Q: What does RPBE give for a single Cu adatom at an Ru-substituted A-type step of Cu(111), with every second edge atom replaced by Ru (remark: the same calculation in r2SCAN+rVV10 missed its lab check on barriers; the added element's arrangement is assumed)?
A: The hopping activation energy on the upper side of the step, on the terrace is 0.087 eV, the E<sub>a</sub> for hopping along the step foot is 0.392 eV, the activation energy for hopping down over the step edge, starting at the upper edge is 0.301 eV, the ΔE<sub>ES</sub> for the hopping mechanism, E<sub>TS</sub>(descent) − E<sub>TS</sub>(terrace) is 0.052 eV, the descent saddle-point energy for the exchange mechanism, relative to the upper-edge adsorption site is 0.156 eV and the Ehrlich–Schwöbel barrier via atomic exchange (saddle-point energy at the step minus that on the terrace) is -0.093 eV.